* MgBeGe2P4 in I-4, (001) plane strained biaxially by -3.6%, remaining dimensions unchanged: r²SCAN theoretical min. direct gap 1.528 eV
* HfZr4Se10 in P-3m1, uniaxial strain ε = +2% along [11-20]: HSE theoretical min. direct gap 1.634 eV
* AlBP2 in P-4m2, uniaxial strain ε = -0.5% along [110]: HSE theoretical min. direct gap 1.538 eV
* HfSiO4 in I4_1/amd, +1.5% equibiaxial strain in (001): HSE theoretical min. direct gap 7.358 eV
* TaVPd2Al2 in P-4m2: vdW-DF3-opt2 (remark: doubtful: the gap is so narrow that the bands may be crossed or inverted) theoretical min. direct gap 0.093 eV
* SnGeSiO6 in P312, -4.5% biaxial strain in the (0001) plane: DD-r2SCANH theoretical min. direct gap 6.720 eV
* Al4TeSeS2 in R3m, 4 GPa: HSE06+D3(BJ) theoretical min. direct gap 2.096 eV
* MgInAlTe4 in I-4: HISS+SOC theoretical min. direct gap 2.446 eV, harmonic mean of the directional hole effective masses 0.376 mₑ, isotropic shear modulus μ (Hill approximation) 15.02 GPa, Young's modulus (Voigt–Reuss–Hill average) 38.05 GPa, C11 39.44 GPa, C12 16.10 GPa
* zinc-blende BeS in F-43m, -0.75% biaxial strain in the (110) plane: GGA-PBEsol theoretical min. direct gap 5.470 eV
* Cs2CaI4 in I4/mmm, (001) plane strained biaxially by +1.6%, remaining dimensions unchanged: HSE theoretical min. direct gap 4.865 eV
* Rb2AuBr in R-3m, constrained to the Rb2AuCl lattice: r²SCAN theoretical min. direct gap 3.349 eV
* AlVO4 in Cmcm: mBJ theoretical min. direct gap 3.722 eV
* KAgGa2S4 in I-42m: HSE theoretical min. direct gap 2.166 eV
* Mg3HgTe4 in Pm, on the lattice of Cd3HgTe4: HSE03 theoretical min. direct gap 1.589 eV
* Li4BaP2 in R-3m: GW (G0W0 from PBEsol) theoretical min. direct gap 2.031 eV
* InAl4PAs4 in R3m, uniaxially strained by +1.5% along [0001], zero transverse strain: HISS theoretical min. direct gap 2.119 eV